Simulation summary

Within r²SCAN, NaSrNiH6 in F-43m, no. 216 is found to have a calculated bandgap energy of 0.00 eV.

Tl2SnSb2Se6 in P-3 was studied in HSE06 with spin-orbit coupling, where its calculated bandgap energy equals 1.05 eV.

Co2CuGe2 in P3m1, no. 156 was studied in r²SCAN, where its calculated bandgap energy equals 0.00 eV.

Zn3SeS2 in Cc, no. 9 was studied in HSE06, where its calculated bandgap energy equals 2.99 eV.